Computed values

When Ba5Zn4Al (P4/mmm) is calculated with r²SCAN, the closest Ba–Zn contact distance is 3.51 angstrom and the closest Ba–Al contact distance is 3.57 angstrom. When C$_{6}$H$_{8}$Ag$_{5}$N$_{3}$O$_{11}$S$_{2}$ (C2/m) is calculated with r²SCAN+rVV10, the closest N–H contact distance is 1.02 angstrom, the closest C–H contact distance is 1.08 angstrom, the closest O–N contact distance is 1.24 angstrom, the closest C–O contact distance is 1.29 angstrom, the shortest C–C bond length is 1.38 angstrom and the closest O–S contact distance is 1.46 angstrom. When AlGaNi$_{4}$Hf$_{2}$ (P-3m1) is calculated with r²SCAN, the closest Ni–Al contact distance is 2.43 angstrom, the closest Ni–Ga contact distance is 2.43 angstrom and the closest Hf–Ni contact distance is 2.68 angstrom. When Ba3AgGa2 (Cmmm) is calculated with r²SCAN, the closest Ba–Ga contact distance is 3.44 angstrom and the closest Ba–Ag contact distance is 3.49 angstrom. When Ga$_{2}$Ag$_{2}$Mg (C2/m) is calculated with r²SCAN, the closest Ag–Ga contact distance is 2.74 angstrom and the closest Mg–Ga contact distance is 2.81 angstrom. We ran r²SCAN+rVV10 on Ce$_{3}$Li$_{4}$Se$_{8}$ (R-3m) and found that its closest Li–Se contact distance is 2.47 angstrom, its shortest Li–Li bond length is 2.69 angstrom and its closest Ce–Se contact distance is 2.84 angstrom. We ran r²SCAN on In$_{7}$Pd$_{4}$Ba$_{3}$ (C2/m) and found that its closest Pd–In contact distance is 2.74 angstrom and its closest Ba–Pd contact distance is 3.25 angstrom. When MnMgTe$_{2}$ (R3m) is calculated with r²SCAN+rVV10, the closest Mn–Te contact distance is 2.72 angstrom and the closest Mg–Te contact distance is 2.77 angstrom. We ran r²SCAN on ZnZrY$_{2}$ (P4/mmm) and found that its closest Y–Zn contact distance is 3.09 angstrom and its closest Y–Zr contact distance is 3.38 angstrom. When CsLaFeZr6Cl18 (P-31c) is calculated with r²SCAN+rVV10, the closest Fe–Zr contact distance is 2.41 angstrom, the closest Zr–Cl contact distance is 2.55 angstrom, the closest La–Cl contact distance is 2.80 angstrom and the closest Cs–Cl contact distance is 3.80 angstrom. When Al$_{2}$MgSi$_{6}$O$_{16}$ (P1) is calculated with r²SCAN, the closest Si–O contact distance is 1.57 angstrom, the closest Al–O contact distance is 1.71 angstrom and the closest Mg–O contact distance is 1.96 angstrom. We ran r²SCAN on Zr2TiNi2 (Immm) and found that its shortest Ni–Ni bond length is 2.38 angstrom, its closest Ti–Ni contact distance is 2.39 angstrom and its closest Zr–Ni contact distance is 2.82 angstrom.